At the r2SCAN+rVV10 on rescaled r2SCAN geometries level, P bound to the N vacancy in Ta2N (ditantalum nitride) (P-31m, trigonal) (lowest-energy N site, P coordinated to 6 Ta) (remark: not checked against measurements; the lowest interstitial has a host atom off its site, which may take a high barrier to reach; in the undisturbed crystal it would dissolve less, bind to vacancies more strongly and perhaps move faster) shows a binding energy of interstitial P to the vacancy (positive if they attract, without zero-point energy) of 2.36 eV and a binding energy of interstitial P to the vacancy (positive if they attract, with zero-point energy from r2SCAN) of 2.36 eV.
According to r2SCAN+rVV10 on rescaled r2SCAN geometries, P bound to the N vacancy in Ti2N (dititanium nitride) (P4_2/mnm, tetragonal) (P in 6-fold Ti coordination) (remark: not checked against measurements; the lowest interstitial has a host atom off its site, which may take a high barrier to reach; in the undisturbed crystal it would dissolve less, bind to vacancies more strongly and perhaps move faster) has a binding energy of interstitial P to the vacancy (positive if they attract, without zero-point energy) of 1.94 eV and a binding energy of interstitial P to the vacancy (positive if they attract, with zero-point energy from r2SCAN) of 1.94 eV.